First-principles data

Q: What does r2SCAN give for MnTh3(021) surface (Cmcm)?
A: The E_vac − E_F is 2.90 eV.

Q: What does r2SCAN give for the (21-31) surface of Sr3CrS5 (P63/mcm) (remark: perhaps lowered by a distortion)?
A: The surface energy γ is 0.62 J m⁻².

Q: What does r²SCAN+U give for Hf2Li3O10V3 (P-1)?
A: The bulk elastic modulus is 101 GPa.

Q: What does r2SCAN give for B33 ZrNi (Cmcm)?
A: The ρ is 7.52 g/cm³, the formation energy with respect to competing phases is -68 meV per atom, the cohesive energy E_c is 5.63 eV atom⁻¹ and the D(E_F) is 0.49 per eV per atom.
Measurements on it find a cohesive energy of 5.88 eV per atom (B33 (CrB type)).

Task: estimate the r2SCAN result for B4Co3Fe (Pm).
Answer: ρ 7.46 g/cm³, formation energy with respect to competing phases 26 meV per atom, cohesive energy E_c 5.71 eV atom⁻¹ and D(E_F) 0.27 per eV per atom

Task: estimate the r²SCAN+U (U by linear response) result for Br6Li2Mo (R-3) (element: Mo).
Answer: r2SCAN+U band gap (own U, no V) 0.91 eV

Q: What does r2SCAN give for C2Hf3N(010) surface (Immm)?
A: The E_vac − E_F is 3.00 eV.

Task: estimate the r2SCAN result for CdIn4Sb4Se (R3m).
Answer: phonon mean-free-path at a normalised accumulated thermal conductivity of 0.5 at room temperature (Peierls–Boltzmann equation, r²SCAN) 168.8 nm and four-phonon scattering fraction for heat-carrying modes at room temperature from the Boltzmann transport equation with r2SCAN 18.9 %